Q: What does r²SCAN on HSE06 geometries give for P on Si's site next to Y on Hf's site in HfSiO4 in I41/amd (charge -1, spin 1/2, about C1 symmetry, nucleus: O with 1 P at 1.68 Å and 2 Hf at 2.08 to 2.19 Å, 1.68 Å from the atom with the most spin) (remark: this charge is never the stable one)?
A: The quadrupole coupling eQVzz/h of ¹⁷O is -3.90 MHz and the net spin on the atom (in its Voronoi cell) is 0.164 electrons.

Q: What does r²SCAN on HSE06 geometries give for a complex of zinc at the aluminum position and a missing oxygen atom in alpha-alumina in R-3c, no. 167 (charge +2, spin 1/2, about C1 symmetry, nucleus: O with 4 Al at 1.86 to 1.98 Å, 2.69 Å from the atom with the most spin, mean of 2 alike)?
A: The quadrupole coupling eQVzz/h of ¹⁷O is 1.67 MHz and the net spin on the atom (in its Voronoi cell) is 0.031 electrons.

Task: estimate the r²SCAN on HSE06 geometries result for a complex of nitrogen at the oxygen position and phosphorus at the silicon position in zircon (ZrSiO4) (charge -1, spin 1/2, about C1 symmetry, nucleus: O with 1 P at 1.55 Å and 2 Zr at 2.25 to 2.27 Å, 2.27 Å from the atom with the most spin) (remark: this charge is never the stable one).
Answer: quadrupole coupling eQVzz/h of ¹⁷O -5.02 MHz and net spin on the atom (in its Voronoi cell) 0.029 electrons

Q: What does r²SCAN on HSE06 geometries give for a complex of arsenic at the silicon position and zirconium at the silicon position in alpha-quartz silica in P3_221, no. 154 (charge 0, spin 1/2, about C1 symmetry, nucleus: O with 2 Si at 1.62 to 1.63 Å, 4.22 Å from the atom with the most spin) (remark: this charge is never the stable one)?
A: The quadrupole coupling eQVzz/h of ¹⁷O is -4.90 MHz and the net spin on the atom (in its Voronoi cell) is 0.016 electrons.

Task: estimate the r²SCAN on HSE06 geometries result for a complex of sodium at the strontium position and sodium at the strontium position in antiferrodistortive strontium titanate (charge -1, spin 1/2, about C1 symmetry, nucleus: O with 2 Ti at 1.90 to 1.98 Å and 2 Sr at 2.69 to 2.73 Å, 2.72 Å from the atom with the most spin, mean of 2 alike) (remark: this charge is never the stable one; some of the distortion may be the host's own; the sign means little, as η is near 1).
Answer: quadrupole coupling eQVzz/h of ¹⁷O -1.21 MHz

Task: estimate the r²SCAN on HSE06 geometries result for chromium at the tin position in tetragonal rutile tin dioxide (charge 0, spin 1, about D2h symmetry, nucleus: O with 1 Cr at 1.93 Å and 2 Sn at 2.11 Å, 1.93 Å from the atom with the most spin, mean of 2 alike).
Answer: quadrupole coupling eQVzz/h of ¹⁷O 4.43 MHz and net spin on the atom (in its Voronoi cell) -0.047 electrons

Task: estimate the PBEsol on HSE06 geometries result for a complex of gallium at the zirconium position and lanthanum at the zirconium position in monoclinic zirconia in P2_1/c, no. 14 (charge -1, spin 1/2, about C1 symmetry, nucleus: O with 1 Ga at 1.93 Å, 1 O at 2.12 Å, 1 Zr at 2.13 Å and 1 La at 2.48 Å, 2.12 Å from the atom with the most spin) (remark: this charge is never the stable one; the sign means little, as η is near 1).
Answer: quadrupole coupling eQVzz/h of ¹⁷O 6.13 MHz

Task: estimate the r²SCAN on HSE06 geometries result for a complex of scandium at the hafnium position and interstitial lithium in monoclinic hafnium oxide (charge +1, spin 1/2, about C1 symmetry, nucleus: O with 3 Hf at 2.03 to 2.18 Å, 2.79 Å from the atom with the most spin) (remark: the sign means little, as η is near 1).
Answer: quadrupole coupling eQVzz/h of ¹⁷O 1.17 MHz

Q: What does r²SCAN on HSE06 geometries give for a complex of nitrogen at the oxygen position and zinc at the gallium position in β-gallium oxide (charge +3, spin 1/2, on the Ga site with 4 O at a mean 1.84 Å and the O site with 3 Ga at a mean 1.91 Å, about Cs symmetry, nucleus: O with 3 Ga at 1.81 to 1.95 Å, 3.04 Å from the atom with the most spin)?
A: The quadrupole coupling eQVzz/h of ¹⁷O is 6.51 MHz and the net spin on the atom (in its Voronoi cell) is 0.008 electrons.

Q: What does r²SCAN on HSE06 geometries give for a complex of scandium at the hafnium position and a missing oxygen atom in HZO in Pc, no. 7 (polar orthorhombic phase, Hf and Zr in alternate (001) planes, charge +2, spin 1/2, on the O site with 2 Hf and 1 Zr at a mean 2.11 Å, about C1 symmetry, nucleus: O with 2 Hf at 2.14 to 2.21 Å and 2 Zr at 2.20 to 2.22 Å, 2.72 Å from the atom with the most spin)?
A: The quadrupole coupling eQVzz/h of ¹⁷O is -1.67 MHz and the net spin on the atom (in its Voronoi cell) is 0.018 electrons.

Q: What does PBEsol on HSE06 geometries give for Hf on Y's site in cubic Y2O3 in Ia-3 (charge 0, spin 1/2, on the Y site with 6 O at a mean 2.28 Å, about C1 symmetry, nucleus: O with 4 Y at 2.21 to 2.29 Å, 4.47 Å from the atom with the most spin) (remark: the sign means little, as η is near 1)?
A: The quadrupole coupling eQVzz/h of ¹⁷O is -0.89 MHz.

Q: What does r²SCAN on HSE06 geometries give for a complex of copper at the zinc position and gallium at the zinc position in zinc oxide (charge +1, spin 1/2, about C1 symmetry, nucleus: O with 1 Ga at 1.84 Å, 2 Zn at 2.01 Å and 1 Cu at 2.20 Å, 2.2 Å from the atom with the most spin)?
A: The quadrupole coupling eQVzz/h of ¹⁷O is -2.58 MHz and the net spin on the atom (in its Voronoi cell) is 0.001 electrons.

Task: estimate the r²SCAN on HSE06 geometries result for a complex of germanium at the lanthanum position and an oxygen self-interstitial in A-lanthanum oxide (charge 0, spin 1/2, about C1 symmetry, nucleus: O with 1 Ge at 1.76 Å and 3 La at 2.55 to 3.11 Å, part of the defect, 2.19 Å from the atom with the most spin) (remark: this charge is never the stable one).
Answer: quadrupole coupling eQVzz/h of ¹⁷O 6.11 MHz and net spin on the atom (in its Voronoi cell) 0.398 electrons

Task: estimate the r²SCAN on HSE06 geometries result for Hf on Ge's site next to interstitial H in alpha-quartz GeO2 in P3121 (charge 0, spin 1/2, about C1 symmetry, nucleus: O with 2 Ge at 1.73 to 1.78 Å, 1.78 Å from the atom with the most spin) (remark: this charge is never the stable one).
Answer: quadrupole coupling eQVzz/h of ¹⁷O -7.63 MHz and net spin on the atom (in its Voronoi cell) 0.025 electrons

Q: What does PBEsol on HSE06 geometries give for a complex of substitutional nitrogen and interstitial oxygen in germanium (at the measured lattice, charge 0, spin 1/2, about C1 symmetry, nucleus: O with 2 Ge at 1.77 to 1.80 Å, part of the defect, 3.48 Å from the atom with the most spin)?
A: The quadrupole coupling eQVzz/h of ¹⁷O is -6.35 MHz and the net spin on the atom (in its Voronoi cell) is 0.008 electrons.

Q: What does r²SCAN on HSE06 geometries give for osmium at the magnesium position in magnesium oxide (charge +3, spin 3/2, about Oh symmetry, nucleus: O with 1 Os at 1.96 Å and 5 Mg at 2.17 to 2.33 Å, 1.96 Å from the atom with the most spin, mean of 6 alike)?
A: The quadrupole coupling eQVzz/h of ¹⁷O is -3.91 MHz and the net spin on the atom (in its Voronoi cell) is 0.152 electrons.